chromium-doped AlN, rocksalt phase, doping level 16.7% of cation sites, zero external stress, random alloy modelled by one Al40Cr8N48 SQS / HSE06 on r²SCAN+rVV10 geometries (remark: this method missed its lab check; an electronic state is unsure) / calculated VBM–CBM gap (counting any defect levels): 3.4 eV
gas-phase dissociation GeMe3(NEt2) → GeMe3 + NEt2 / ωB97M-V//ωB97X-D3(BJ) (remark: not checked against measurements) / BDE(0 K): 3.18 eV
additional O atom in a-Mo2C, in one cell, at the most stable site, with nearby atoms Mo 2.05, Mo 2.05, Mo 2.06, Mo 2.06, Mo 2.25 Å away / r2SCAN (remark: a learned potential made the glass) / Bader charge QB of oxygen: -1.25 e / estimated oxygen partial volume v_O: 7.1 Å³ / Δr_max over all host atoms (found for Mo): 0.23 Å
bcc Mo Σ19 (116)[1-10] symmetric tilt grain boundary containing H, Γ = 1/0.61 atoms/nm² / PBEsol (remark: only its sign in r2SCAN was checked against measurements) / Δ(2γ_int) per solute atom in the Rice-Wang model, solute in the as-cleaved position (negative = embrittling): -0.28 eV
wurtzite GaN with Sc on 41.7% of the cation sites, (0001) film at -3% biaxial strain, one quasi-random Ga28Sc20N48 cell, lowest unconstrained path found for polarization reversal in 48 formula units / PBEsol (remark: not checked against measurements) / polarization reversal barrier: 78.2 meV per formula unit
elementary step SiHI3* + * → SiHI2* + I* on TaSi2(10-12) with Si termination / r²SCAN+rVV10//rev-vdW-DF2 (remark: the same calculation in rev-vdW-DF2 missed its lab check) / energy barrier for the surface reaction from the adsorbed initial state: 0.21 eV / transition-state energy relative to the gas-phase reactant: -0.43 eV
elementary step cyclo[C(CH2CH3)(SiH)CHCHCHCH]* → C5H4Et* + SiH* on IrSi(011) (Si termination, cell axes b < a < c) / RPBE//rev-vdW-DF2 (remark: not checked against measurements) / reaction energy with each species adsorbed separately: -0.13 eV
a-In–Ga–Zn–O with cation ratio In:Ga:Zn = 2:1:3, O atom (of a hydroxyl; neighbours Zn at 2.01 Å (which has 4 O), Zn at 2.02 Å (4 O), Zn at 2.04 Å (4 O); H at 0.979 Å; 0.98 Å from the defect) at interstitial H (charge +1; as a hydroxyl; nearest metals Zn at 2.5 Å, Zn at 2.5 Å, In at 2.7 Å, Zn at 2.7 Å and In at 3.0 Å) / HSE06 on r²SCAN geometries (remark: such values missed their lab check; a learned potential made the glass) / ¹⁷O quadrupole coupling constant (C_Q): -5.63 MHz / η (EFG): 0.52
a-In–Ga–Zn–O with cation ratio In:Ga:Zn = 10:1:1, H atom (neighbours Zn at 1.61 Å (which has 3 O), Ga at 1.75 Å (4 O); nearest O at 2.40 and 2.52 Å; H at 2.07 Å) at an O vacancy holding two H (charge 0; as two H on metals; the missing O was bonded to 2 In, 1 Ga and 1 Zn; nearest metals Ga at 2.2 Å, Zn at 2.2 Å, In at 2.2 Å, In at 2.3 Å and In at 3.6 Å) / LAK on r²SCAN geometries (remark: such values missed their lab check, which had only other elements; a learned potential made the glass) / ²H quadrupole coupling constant C_Q: 0.070 MHz / η (EFG): 0.46
third transition state in the aqueous cleavage of the Si-N bond of SiCl(OH)2-NHSiH3 (a cluster model of nitride with leftover Cl) by water (helped by H3PO4), 3 further explicit waters, etchant at 1 mol/L, associative path; at this point: Si-N breaks / B3LYP-D4/C-PCM / distance between the central Si and the leaving N: 2.766 Å / magnitude of the imaginary wavenumber: 96 cm-1
decomposition of adsorbed CHCHCCHCHC to adsorbed CHCCHCHC and adsorbed CH on the Co(0001) surface / RPBE//rev-vdW-DF2 (remark: not checked against measurements) / reaction energy with each species adsorbed separately: -0.31 eV
atomic Cu adsorbed on Al-terminated θ-CuAl2(001) precovered with 5.5 Cl per nm², 1.46 nm² surface supercell / rev-vdW-DF2 (remark: this method missed its lab check on clean surfaces; the surface itself rearranges; an adsorbed atom has sunk below the surface) / formation energy, Cu(s) reference: -0.06 eV / coverage-induced change in adsorption energy from the clean surface (positive if weaker): -0.46 eV
chlorine substituting for oxygen in amorphous indium gallium oxide with In:Ga = 1:2, threefold O site in the pristine host with Ga at 1.82 Å and In at 2.10 and 2.21 Å, EF = EC, ½Cl2 and ½O2 as references / r2SCAN (remark: a learned potential made the glass; not checked against measurements; one site in one model) / E_form, charge state +1: 1.17 eV
Pca2₁ HfO2 with 6.25% Al on cation sites, compensated by vacancies on 1.56% of O sites, lattice-matched to the polar phase's (001) plane under -1% biaxial strain, own minimum-energy orientation, cation disorder from a single Hf30Al2O63 SQS / HSE06 on r²SCAN+rVV10 geometries (remark: not checked against measurements) / energy relative to the polar o-phase (Pca2_1) film: 0.0 meV per formula unit
the gas-phase dissociative electron attachment e⁻ + GaClI2 → GaClI⁻ + I / r²SCAN-D4//ωB97X-D3(BJ) (remark: not checked against measurements) / reaction threshold energy from thermochemistry at 0 K: -0.20 eV
(001) TiO2/GeO2 SL (anatase), alternating 1 and 1 cation layers, stress-free, space group I-4m2 / HSE06 on r²SCAN+rVV10 geometries (remark: not checked against measurements) / calculated VBM–CBM gap: 4.1 eV